CsRbPbCd₂Se₄ (Cm) by HSE06 => mean interatomic distance between rubidium and its 14 nearest neighbouring atoms 3.980 Å, mean interatomic distance between cesium and its 14 nearest neighbouring atoms 3.995 Å
RbNaCuP (rubidium sodium copper phosphide) (P2₁/m) by PBEsol => mean interatomic distance between rubidium and its 14 nearest neighbouring atoms 3.611 Å